| Crystal | Symmetry | System | Functional | Lowest optical phonon at the zone centre (negative if imaginary) [cm⁻¹] |
|---|---|---|---|---|
| TaW | Cmmm, orthorhombic | -1.5% strain applied along the [100] axis | GGA-PBEsol | 139.1 |